According to r2SCAN+rVV10, a shorted capacitor of wurtzite AlN (0001) between Pt(111) electrodes (12 cation planes thick, fcc Pt strained to fit the film, abrupt single-domain model) (remark: not checked against measurements; an electrode reconstructed) has an out-of-plane electric field in the film (negative if it opposes the polarization) of -0.2 MV/cm.
According to r2SCAN+rVV10, a short-circuited Ru(0001)/Hf0.5Zr0.5O2(111)/Ru(0001) capacitor with a polar Pca2_1 film (6 cation planes thick, ordered alloy, hcp Ru strained to fit the film, abrupt single-domain model, polarization counted from cubic fluorite, with 1/4 O removed for each outermost cation at its top interface, polarized toward the top interface) (remark: not checked against measurements) has an out-of-plane electric field in the film (negative if it opposes the polarization) of 0.5 MV/cm.
According to RPBE on r2SCAN+rVV10 geometries, a shorted capacitor of tetragonal (P4mm) PbTiO3 (001) between Pt(001) electrodes (13 cation planes thick, ending in TiO2, fcc Pt strained to fit the film, abrupt single-domain model) (remark: not checked against measurements; a band edge is near the Fermi level in r2SCAN+rVV10, so carriers may spill into the film) has an out-of-plane electric field in the film (negative if it opposes the polarization) of -2.1 MV/cm.
According to RPBE on r2SCAN+rVV10 geometries, a polar o-phase (Pca21) Hf0.5Zr0.5O2 (111) layer between two grounded N-terminated VN (111) contacts (6 cation monolayers, chemically ordered, rocksalt VN epitaxially strained to the ferroelectric, atomically sharp interfaces, monodomain, P referenced to the Fm-3m fluorite phase) (remark: not checked against measurements; the electrode is strained by up to 6.9%; an electrode reconstructed) has an out-of-plane electric field in the film (negative if it opposes the polarization) of -0.8 MV/cm.
According to LDA on r2SCAN+rVV10 geometries, a polar tetragonal (P4mm) BaTiO3(001) slab between the (001) faces of two short-circuited silver electrodes (16 cation layers, TiO2-terminated bottom and BaO-terminated top, fcc Ag strained to match the film, abrupt interfaces, single domain, polarization up after spontaneous reversal from down) (remark: not checked against measurements; carriers spilled into the film in r2SCAN+rVV10, so barriers and fields reflect a pinned band edge, not the interface) has an out-of-plane electric field in the film (negative if it opposes the polarization) of 0.1 MV/cm.
According to TASK on r2SCAN+rVV10 geometries, a wurtzite Al0.67Sc0.33N(0001) thin-film capacitor with its top and bottom Al(111) electrodes shorted together (8 cation planes thick, ordered alloy with zigzag chains of the rarer cation, fcc Al strained to fit the film, abrupt single-domain model, with 1 N removed and 1 O added for each outermost cation at its top interface, polarized toward the top interface) (remark: not checked against measurements; an electrode reconstructed; carriers spilled into the film in r2SCAN+rVV10, so barriers and fields reflect a pinned band edge, not the interface) has an out-of-plane electric field in the film (negative if it opposes the polarization) of -7.9 MV/cm.
According to TASK on r2SCAN+rVV10 geometries, a short-circuited metal-ferroelectric-metal capacitor of P4mm BaTiO3(001) with SrO-terminated SrRuO3(001) as the metal (ferroelectric thickness 17 cation layers, TiO2 terminal planes, -2% strain along both in-plane axes, cubic perovskite SrRuO3 contacts strained to match the film, ideally abrupt interfaces, one domain) (remark: not checked against measurements; sensitive to spin; a band edge is near the Fermi level in r2SCAN+rVV10, so carriers may spill into the film) has an out-of-plane electric field in the film (negative if it opposes the polarization) of -4.1 MV/cm.
According to PBEsol on r2SCAN+rVV10 geometries, a tetragonal P42/nmc Hf0.5Zr0.5O2 (100) film sandwiched between Mo(110) electrodes under short-circuit conditions (8 cation planes thick, ordered alloy, clamped to the polar phase's lattice, pseudocubic indices, fourfold axis in the plane along the polar phase's long axis, bcc Mo strained to fit the film, abrupt single-domain model) (remark: not checked against measurements) has an out-of-plane electric field in the film (magnitude) of 0.1 MV/cm.
According to LDA on r2SCAN+rVV10 geometries, polar o-phase (Pca21) Hf0.5Zr0.5O2(001) with NbN(110) top and bottom contacts shorted together (8 cation monolayers, chemically ordered, rocksalt NbN epitaxially strained to the ferroelectric, atomically sharp interfaces, monodomain, P referenced to the Fm-3m fluorite phase) (remark: not checked against measurements) has an out-of-plane electric field in the film (negative if it opposes the polarization) of -6.9 MV/cm.
At the PBEsol on r2SCAN+rVV10 geometries level, a short-circuited W(110)/ZrO2(001)/W(110) capacitor with a polar Pca2_1 film (film thickness 8 cation planes, BCC W electrodes strained to the film, sharp interfaces, single domain, cubic fluorite reference for P) (remark: not checked against measurements) shows an out-of-plane electric field in the film (negative if it opposes the polarization) of 0.6 MV/cm.
According to RPBE on r2SCAN+rVV10 geometries, a shorted capacitor of tetragonal (P4mm) KNbO3 (001) between VO2-ended SrVO3(001) electrodes (17 cation planes thick, ending in KO, cubic perovskite SrVO3 strained to fit the film, abrupt single-domain model) (remark: not checked against measurements; sensitive to the k-mesh; sensitive to spin; carriers spilled into the film in r2SCAN+rVV10, so barriers and fields reflect a pinned band edge, not the interface) has an out-of-plane electric field in the film (negative if it opposes the polarization) of -0.6 MV/cm.
According to RPBE on r2SCAN+rVV10 geometries, a wurtzite AlN(0001) thin-film capacitor with its top and bottom Mo(110) electrodes shorted together (film: 10 cation layers, single domain, electrodes: BCC Mo strained to film, interfaces: abrupt) (remark: not checked against measurements) has an out-of-plane electric field in the film (negative if it opposes the polarization) of 2.8 MV/cm.
At the RPBE on r2SCAN+rVV10 geometries level, a polar tetragonal (P4mm) BaTiO3(001) slab between the (001) faces of two short-circuited platinum electrodes (16 cation planes thick, ending in TiO2 below and BaO above, fcc Pt strained to fit the film, abrupt single-domain model, polarized toward the top interface) (remark: not checked against measurements) shows an out-of-plane electric field in the film (negative if it opposes the polarization) of 1.7 MV/cm.
According to PBEsol on r2SCAN+rVV10 geometries, a short-circuited Al(111)/HfO2(001)/Al(111) capacitor with a polar Pca2_1 film (film: 8 cation layers, single domain, electrodes: FCC Al strained to film, interfaces: abrupt, polarization reference: cubic fluorite) (remark: not checked against measurements; the electrode is strained by up to 7.3%) has an out-of-plane electric field in the film (negative if it opposes the polarization) of 0.2 MV/cm.
At the PBEsol on r2SCAN+rVV10 geometries level, a polar tetragonal (P4mm) PbTiO3(001) slab between the (001) faces of two short-circuited chromium electrodes (thickness 17 cation planes, terminated by PbO, body-centered cubic chromium strained to match the ferroelectric, abrupt junctions, single-domain state) (remark: not checked against measurements; carriers spilled into the film in r2SCAN+rVV10, so barriers and fields reflect a pinned band edge, not the interface) shows an out-of-plane electric field in the film (negative if it opposes the polarization) of 0.5 MV/cm.
At the RPBE on r2SCAN+rVV10 geometries level, a wurtzite Zn0.67Mg0.33O(0001) thin-film capacitor with its top and bottom Ir(111) electrodes shorted together (8-cation-layer monodomain film, zigzag-chain ordering of the minority cation, abrupt interfaces, face-centered cubic iridium strained to match) (remark: not checked against measurements; a band edge is near the Fermi level in r2SCAN+rVV10, so carriers may spill into the film) shows an out-of-plane electric field in the film (negative if it opposes the polarization) of 4.9 MV/cm.
At the TASK on r2SCAN+rVV10 geometries level, an MFM capacitor of tetragonal (P4mm) BaTiO3 (001) with its Ir-terminated IrAl(001) top and bottom electrodes shorted (16 cation planes thick, ending in TiO2 below and BaO above, CsCl-type IrAl strained to fit the film, abrupt single-domain model, polarized toward the top interface) (remark: not checked against measurements; the electrode is strained by up to 6.2%) shows an out-of-plane electric field in the film (negative if it opposes the polarization) of 1.2 MV/cm.
At the r2SCAN+rVV10 level, the short-circuited RuO2(101)/wz-GaN(0001)/RuO2(101) heterostructure with each electrode terminated by its O plane (rutile RuO2 strained onto a monodomain film 8 cation planes thick) (remark: not checked against measurements; the electrode is strained by up to 5.2%; an electrode reconstructed; an interface reacted) shows an out-of-plane electric field in the film (negative if it opposes the polarization) of -4.4 MV/cm.
At the r2SCAN+rVV10 level, a polar tetragonal (P4mm) BaTiO3(001) slab between the (001) faces of two short-circuited vanadium electrodes (thickness 17 cation planes, terminated by TiO2, body-centered cubic vanadium strained to match the ferroelectric, abrupt junctions, single-domain state) (remark: not checked against measurements; the electrode is strained by up to 5.9%; carriers spilled into the film in r2SCAN+rVV10, so barriers and fields reflect a pinned band edge, not the interface) shows an out-of-plane electric field in the film (negative if it opposes the polarization) of -0.7 MV/cm.
At the PBEsol on r2SCAN+rVV10 geometries level, a ferroelectric Pca2_1 ZrO2(001) film sandwiched between Zr-terminated ZrN(111) electrodes under short-circuit conditions (NaCl-type ZrN strained onto a film of 8 cation planes, sharp-interface monodomain model, polarization relative to the cubic CaF₂-type structure) (remark: not checked against measurements; the electrode is strained by up to 6.2%; a band edge is near the Fermi level in r2SCAN+rVV10, so carriers may spill into the film) shows an out-of-plane electric field in the film (negative if it opposes the polarization) of -1.5 MV/cm.
According to LDA on r2SCAN+rVV10 geometries, the short-circuited NbN(111)/wz-Zn0.67Mg0.33O(0001)/NbN(111) heterostructure with each electrode terminated by its Nb plane (t = 8 cation layers, cation-ordered alloy (minority species in zigzag chains), NbN (B1) strained to lattice-match the film, monodomain state) (remark: not checked against measurements; an interface reacted; carriers spilled into the film in r2SCAN+rVV10, so barriers and fields reflect a pinned band edge, not the interface) has an out-of-plane electric field in the film (negative if it opposes the polarization) of -3.7 MV/cm.
At the TASK on r2SCAN+rVV10 geometries level, (0001)-oriented wurtzite-type AlN between Ru(0001) electrodes at zero bias (6 cation planes thick, hcp Ru strained to fit the film, abrupt single-domain model) (remark: not checked against measurements; the film is so thin that its interfaces distort its middle; sensitive to the k-mesh) shows an out-of-plane electric field in the film (negative if it opposes the polarization) of 1.0 MV/cm.
At the RPBE on r2SCAN+rVV10 geometries level, an MFM capacitor at 0 V (ferroelectric: Pca21 Hf0.5Zr0.5O2 (111), both electrodes: Rh (111)) (monodomain ordered-alloy ferroelectric 8 cation layers thick, fcc Rh constrained to its in-plane lattice, abrupt interfaces, polarization with respect to Fm-3m fluorite) (remark: not checked against measurements) shows an out-of-plane electric field in the film (negative if it opposes the polarization) of 0.5 MV/cm.
According to r2SCAN+rVV10, an MFM capacitor at 0 V (ferroelectric: Pca21 ZrO2 (111), both electrodes: Cu (111)) (film: 6 cation layers, single domain, electrodes: FCC Cu strained to film, interfaces: abrupt, polarization reference: cubic fluorite) (remark: not checked against measurements; the electrode is strained by up to 5.3%) has an out-of-plane electric field in the film (negative if it opposes the polarization) of -0.9 MV/cm.
At the LDA on r2SCAN+rVV10 geometries level, a shorted capacitor of wurtzite Al0.67Sc0.33N (0001) between Mo(110) electrodes (6 cation planes thick, ordered alloy with zigzag chains of the rarer cation, bcc Mo strained to fit the film, abrupt single-domain model) (remark: not checked against measurements; the film is so thin that its interfaces distort its middle) shows an out-of-plane electric field in the film (negative if it opposes the polarization) of 3.6 MV/cm.
At the TASK on r2SCAN+rVV10 geometries level, a shorted capacitor of wurtzite Al0.67Sc0.33N (0001) between Ti-ended TiN(111) electrodes (8 cation planes thick, ordered alloy with zigzag chains of the rarer cation, rock-salt TiN strained to fit the film, single domain, with 1/3 N added for each outermost cation at its top interface, polarized toward the top interface) (remark: not checked against measurements; the electrode is strained by up to 5.6%) shows an out-of-plane electric field in the film (negative if it opposes the polarization) of 6.2 MV/cm.
According to PBEsol on r2SCAN+rVV10 geometries, a ferroelectric Pca2_1 Hf0.5Zr0.5O2(001) film sandwiched between C-terminated TaC(111) electrodes under short-circuit conditions (8 cation planes thick, ordered alloy, rock-salt TaC strained to fit the film, single domain, polarization counted from cubic fluorite) (remark: not checked against measurements; an electrode reconstructed; an interface reacted) has an out-of-plane electric field in the film (negative if it opposes the polarization) of 1.0 MV/cm.
At the r2SCAN+rVV10 level, a short-circuited W(110)/Hf0.5Zr0.5O2(001)/W(110) capacitor with a polar Pca2_1 film (8 cation planes thick, ordered alloy, bcc W strained to fit the film, single domain, polarization counted from cubic fluorite, with Si in place of all the outermost cations at its top interface, polarized toward the top interface) (remark: not checked against measurements) shows an out-of-plane electric field in the film (negative if it opposes the polarization) of -1.7 MV/cm.
According to RPBE on r2SCAN+rVV10 geometries, a shorted capacitor of wurtzite Al0.75Y0.25N (0001) between N-ended TaN(111) electrodes (8 cation planes thick, ordered alloy with zigzag chains of the rarer cation, rock-salt TaN strained to fit the film, abrupt single-domain model) (remark: not checked against measurements; the electrode is strained by up to 7.8%; an electrode reconstructed) has an out-of-plane electric field in the film (negative if it opposes the polarization) of 1.4 MV/cm.
At the PBEsol on r2SCAN+rVV10 geometries level, a shorted capacitor of wurtzite Al0.67Sc0.33N (0001) between Zr(0001) electrodes (8 cation planes thick, ordered alloy with zigzag chains of the rarer cation, hcp Zr strained to fit the film, single domain) (remark: not checked against measurements; an interface reacted; a band edge may be pinned at the Fermi level) shows an out-of-plane electric field in the film (negative if it opposes the polarization) of 0.3 MV/cm.
At the RPBE on r2SCAN+rVV10 geometries level, a short-circuited metal-ferroelectric-metal capacitor of P4mm PbTiO3(001) with SrO-terminated SrRuO3(001) as the metal (17 cation planes thick, ending in TiO2, cubic perovskite SrRuO3 strained to fit the film, abrupt single-domain model, with Zr in place of all the outermost cations at its top interface, polarized away from the top interface) (remark: not checked against measurements; sensitive to spin; carriers spilled into the film in r2SCAN+rVV10, so barriers and fields reflect a pinned band edge, not the interface) shows an out-of-plane electric field in the film (negative if it opposes the polarization) of -3.4 MV/cm.
At the r2SCAN+rVV10 level, a ferroelectric Pca2_1 Hf0.5Zr0.5O2(001) film sandwiched between Ti-terminated TiN(111) electrodes under short-circuit conditions (8 cation planes thick, ordered alloy, at -2% biaxial strain, rock-salt TiN strained to fit the film, abrupt single-domain model, polarization counted from cubic fluorite) (remark: not checked against measurements) shows an out-of-plane electric field in the film (negative if it opposes the polarization) of -2.4 MV/cm.